wurtzite GaN (P6_3mc), cadmium–lithium complex (Cd_{Ga}–Li_{i}), charge +1, spin 1/2, about Cs symmetry, nucleus: Ga with 4 N at 1.94 to 1.95 Å, 1.95 Å from the atom with the most spin by r2SCAN on HSE06 geometries (remark: the isotropic part lacks core polarization; in a test radical the isotropic part was over 25% off the all-electron value) → isotropic hf interaction constant a of ⁶⁹Ga -61.2 MHz, anisotropic part (A∥ − a_iso)/2 of the ⁶⁹Ga hyperfine interaction 1.44 MHz